r2SCAN+rVV10 run on hydroxylated α-cristobalite SiO2(101) with 4.9 single silanols per nm², reaction O-H* + Hf(OiPr)4 → O-Hf(OiPr)3* + iPrOH (first ligand exchange), 1.63 nm² surface cell finished: ZPE correction to the adsorption energy of the unreacted adsorbed state = 0.01 eV, ZPE correction to the reaction energy, separated reactants → separated products = 0.03 eV
HSE06 run on h-BN [P6_3/mmc, no. 194], B-site vacancy next to a N-site vacancy (V_B–V_N), at the measured lattice, charge -1, spin 1/2, about C2v symmetry, nucleus: N with 3 B at 1.44 to 1.50 Å, 2.48 Å from the atom with the most spin, mean of 2 alike finished: a_iso(¹⁴N) = 8.85 MHz, ¹⁴N dipolar HFCC A_dip (A∥ = A_iso + 2A_dip) = 1.28 MHz, C_Q(¹⁴N) = 0.32 MHz, quadrupole asymmetry parameter = 0.37, site spin magnetisation (Voronoi-cell integration) = 0.021 electrons, s-orbital spin population in the atom's PAW sphere = 0.003 electrons
PBEsol ΔSCF on r2SCAN+rVV10 geometries run on bare Rh(111), O atom (bonded to 2 O, and to Rh of the surface) of intact adsorbed O3, coverage 1.01 per nm² (remark: at best metastable, as a reacted form is lower) finished: O 1s XPS peak position on a Fermi-referenced binding-energy scale calibrated with one measured line = 533.17 eV
r2SCAN run on RhSi [Pnma], jump of one host Si atom into a neighboring Si vacancy, 3.62 Å jump with fractional vector 0.13, -0.5, -0.5 (remark: not checked against measurements) finished: migration barrier = 1.68 eV
ωB97M-V//ωB97X-D3(BJ) run on gaseous HfCp(NH2), name: amido(cyclopentadienyl)hafnium (remark: spin-contaminated) finished: triplet energy relative to the singlet (without ZPE) = 0.35 eV
detailed balance with unit sticking on rev-vdW-DF2 run on WI4 adsorbed on the W(110) surface (remark: this method missed its lab check on binding energies; some starts fell apart, so it may be short-lived) finished: desorption rate constant at 200 °C, log10(k/s⁻¹) = -57.8, desorption rate constant at 300 °C, log10(k/s⁻¹) = -44.5, desorption rate constant at 400 °C, log10(k/s⁻¹) = -35.2
transition-state theory on rev-vdW-DF2//r2SCAN+rVV10 run on hydroxylated α-Al2O3(0001), with 15.3 bridging OH per nm², reaction O-H* + RuCp2 → O-Ru(C5H5)* + CpH (first ligand exchange), 1.37 nm² cell (remark: r2SCAN+rVV10 missed its lab check on barriers; a lower path may exist) finished: log10 of the rate constant in s⁻¹ from the adsorbed state at 100 °C = -31.5, log10 of the rate constant in s⁻¹ from the adsorbed state at 200 °C = -22.1, log10 of the rate constant in s⁻¹ from the adsorbed state at 300 °C = -16.0, log10 of the rate constant in s⁻¹ from the adsorbed state at 400 °C = -11.7
RPBE-D3//r2SCAN+rVV10 run on atomic H adsorbed on bare bixbyite In2O3(111), coverage 0.56 per nm² (remark: not checked against measurements; a self-trapped state could be lower; the gap nearly closes, so it's sensitive to the cell and method) finished: E_ad (negative values indicate attraction to the surface) = -3.46 eV, adsorption energy relative to ½ H2 = -1.18 eV
r2SCAN run on Cu [Fm-3m, no. 225], pair of O atoms occupying interstitial sites, 108-atom host supercell finished: O–O distance in the lowest-energy configuration found = 2.54 Å
B2GP-PLYP-D3(BJ)//ωB97X-D3(BJ) run on gas-phase dissociative ionization e⁻ + Al(NEt2)2 → Al(NEt2) + NEt2⁺ (rearranged) + 2 e⁻ (remark: not checked against measurements) finished: thermochemical onset at 0 K = 7.06 eV
harmonic transition-state theory on optB88-vdW//rev-vdW-DF2 run on reaction Al(C2H5)(Cp)* → Al(C2H5)* + (Cp)* on Al-terminated θ-CuAl2(001) (remark: the same calculation in rev-vdW-DF2 missed its lab check on barriers; the saddle has no imaginary mode on a rigid slab) finished: log10 k_b (s⁻¹ per site, unit coverages) at 300 °C = 9.9
RPBE ΔSCF on r2SCAN+rVV10 geometries run on clean NiSi(010) surface (indexed in Pnma with b as the shortest axis), O atom (bonded to C, and to Si of the surface; accepting an H bond from O) of intact adsorbed hexafluoroacetylacetone (enol), θ = 0.89 nm⁻² (remark: its lab check passed, but had no case like this; the thin slab distorts; the surface is metastable, as it has a lower form) finished: O 1s XPS peak position on a Fermi-referenced binding-energy scale calibrated with one measured line = 532.27 eV
ωB97M-V//PBE0-D3(BJ) run on gas-phase reaction ZnH(OtBu) → Zn(OtBu) + H finished: BDE at 298 K = 343.1 kJ mol⁻¹, Gibbs free energy change of the reaction at 298 K and 1 bar = 309 kJ mol⁻¹, Gibbs free energy change of the reaction at 500 K and 1 bar = 286 kJ mol⁻¹, Gibbs free energy change of the reaction at 700 K and 1 bar = 262 kJ mol⁻¹
r2SCAN + spin-orbit coupling + Boltzmann transport run on tetragonal Si2W (remark: the same calculation in r2SCAN missed its lab check) finished: phonon-limited electrical resistivity along a at 673 K = 33.9 μΩ-cm, phonon-limited electrical resistivity along c at 673 K = 22.7 μΩ-cm, orientationally averaged phonon-limited resistivity at 673 K = 29.1 μΩ-cm
transition-state theory on rev-vdW-DF2//r2SCAN+rVV10 run on TiN(111) with θ(O) = 1 at the next N sites and θ(H) = 1/3 on top of the O, reaction O-H* + HfCl4 → O-HfCl3* + HCl at a full inhibitor layer of trimethoxy(propyl)silane (bound by Si(nPr)(OMe)3 + H* → SiC5H13O2* + CH4O; 1.8 per nm²), less one molecule per cell,, supercell area 1.62 nm², p_gas = 10 Pa (remark: not checked against measurements; with estimated vibrations) finished: Arrhenius E_a of the reaction from the adsorbed state at 250 °C = 0.61 eV, log10 of the surface reaction rate constant relative to the adsorbed state, k in s⁻¹, T = 250 °C = 7.2, log10(k_rev/s⁻¹) at 250 °C = 3.4, k_B T² d ln k_des/dT for the gaseous product at 250 °C = 0.24 eV, log10 of the desorption rate constant of the gaseous product in s⁻¹ at 250 °C = 12.0, log10 of the fraction of impinging molecules that react at 250 °C = 0.0
ωB97X-D3(BJ) run on gaseous LaH(vinyl)2, name: hydridodivinyllanthanum finished: distance from central La to ligand H = 2.152 Å, distance from central La to ligand C = 2.451 Å, angle C-La-C = 115 degrees, C-La-H bond angle = 113 degrees